Simulation summary

When a (001) film of Mn-Ni compound MnNi2 (~11 Å slab cut parallel to {100} of the cubic parent structure, with Co occupying the outermost Mn sites) is calculated with PBEsol, the total magnetic moment per atom is 1.32 μB/atom.
When NbWV2S5Te3 [Pm] is calculated with rev-vdW-DF2, the total magnetic moment per atom is 0.11 μB/atom.
When CuNiV2O7 (copper nickel vanadium oxide) [Cc, No. 9] is calculated with r2SCAN (remark: doubtful: two programs disagree under PBEsol), the total magnetic moment per atom is 0.27 μB/atom.
We ran r2SCAN on the (10-11) surface of Nb7Mn6 [R-3m] (8.4 Å film) and found that its total magnetic moment per atom is 1.11 μB/atom.
When the Mn-Ni-Ga compound MnNi3Ga2 [P-3m1, No. 164] is calculated with HSE06, the total magnetic moment per atom is 0.96 μB/atom.
We ran PBEsol on a (010) film of Fe2Zr3Si4 (iron zirconium silicide) (thickness t ≈ 8 Å (ordered-cell indices), Co substitution at the outermost Fe sites) and found that its total magnetic moment per atom is 0.08 μB/atom.
When a (001) film of NiFe2Se4 (nickel iron selenide) (≈10 Å thick, Se → S substitution at the outermost Se sites) is calculated with PBEsol, the total magnetic moment per atom is 0.46 μB/atom.
We ran HSE06 on the Mg-Ho-Sn compound MgHoSn [I4/mmm, No. 139] and found that its total magnetic moment per atom is 1.37 μB/atom.
We ran PBEsol on MoMn2Ga [P4/mmm] and found that its total magnetic moment per atom is 0.16 μB/atom.
When the (100) facet of Cs4RhO4 (cesium rhodium oxide) [I4/m, No. 87] (8.6 Å thick film) is calculated with PBEsol (remark: not the ground state), the total magnetic moment per atom is 0.33 μB/atom.
We ran PBEsol on the (100) facet of CaFeNiAs2 (calcium iron nickel arsenide) [I-4m2, No. 119] (6.0 Å thick film) (remark: not the ground state) and found that its total magnetic moment per atom is 0.33 μB/atom.
We ran vdW-DF-C09 on the (001) surface of Mn6FeCo5 [Immm] (5.9 Å film) and found that its total magnetic moment per atom is 1.78 μB/atom.